DFT results

Compound, Space group, Method, Formation enthalpy [eV per atom]
K3Rh9In3Sn8, P-6m2, r²SCAN+rVV10, -0.4
Ti13Ta4O4N15, P-3m1, r2SCAN, -2.0
CoNi8Cu6, I4/m, r2SCAN, 0.1
Sn9Te8, P4/m, r²SCAN+rVV10, -0.1
KY4Ge5, Cmcm, r2SCAN, -0.8
LiSr3Ca2YMg11N12, Cm, r2SCAN, -0.9
Cd2P3Cl, C2/c, r²SCAN+rVV10, -0.5
BaCu2O4, Cmmm, r²SCAN+U, -1.4